m-zirconium oxide, point defect W_Zr, net magnetization 1 μB (q = +1), 2 μB (q = 0) by r2SCAN -> mass-weighted atomic displacement between the relaxed +1 and 0 charge states 1.52 amu^½ Å, maximum ionic displacement between the +1 and 0 charge states 0.11 Å
ruthenium thermal ALD on the Ru(0001) surface by alternating RuOF4 and CH3CH2OH pulses, doses: 10 Pa for 2 s then 100 Pa for 10 s, with 5 s purges by a mean-field microkinetic model on optB88-vdW//rev-vdW-DF2 (worse than guessing on published processes) (remark: this model missed its lab check; no growth of Ru, with solid RuO2 favoured; that may be false, as this functional puts deposition too far uphill; a gap in growth may be false, as a full layer can jam in the model) -> net GPC (Ru, 200 °C) 0.00 atoms/nm², net GPC (Ru, 300 °C) 0.00 atoms/nm²